First-principles data

With r2SCAN with HSE06 band edges, we obtain for a cobalt substitutional on aluminum in 4H-AlN (site 2b at 1/3 2/3 0.25) a zero phonon line (hole capture at charge -1) of 2.67 eV, a relaxation energy (hole capture at charge -1) of 0.54 eV, a mean phonon energy (hole capture at charge -1) of 86 meV, an emission peak if radiative (hole capture at charge -1) of 2.13 eV and an emission width at 300 K (hole capture at charge -1) of 0.53 eV.

Calculations on Ga vacancy in GaAl2P3 (space group Cc) with r2SCAN with HSE06 band edges (remark: further charges may be stable) yield a zero phonon line (electron capture at charge +3) of 1.71 eV, a relaxation energy (electron capture at charge +3) of 0.42 eV, a mean phonon energy (electron capture at charge +3) of 18 meV, an emission peak if radiative (electron capture at charge +3) of 1.29 eV and an emission width at 300 K (electron capture at charge +3) of 0.35 eV.